Simulation summary

We ran HSE06 hybrid DFT on ordered BeGeSb₁.₅P₀.₅ (C2) (carriers: both) and found that its minimum vertical separation between the two highest valence bands near the VBM (HSE06) is 0.12 eV.
We ran HSE06 hybrid DFT on Bi₃SbO₇ (Cmcm) (carriers: both) and found that its minimum vertical separation between the two highest valence bands near the VBM (HSE06) is 0.00 eV, its HSE06 mean effective mass of the heavier carrier divided by that of the lighter carrier is 1.19 and its larger of the average electron and hole effective masses in HSE06 is 2.18 m0.
When Cd5Te4S (P3m1) is calculated with HSE06 hybrid DFT, the minimum vertical separation between the two highest valence bands near the VBM (HSE06) is 0.12 eV.
When AgInSnS₄ (P4₁22) (carriers: both) is calculated with HSE06 hybrid DFT, the minimum vertical separation between the two highest valence bands near the VBM (HSE06) is 0.00 eV.
When CdSnI₄ (P2/m) (carriers: holes) is calculated with HSE06 hybrid DFT, the minimum vertical separation between the two highest valence bands near the VBM (HSE06) is 0.89 eV and the average in-plane hole effective mass (HSE06) is 1.019 m0.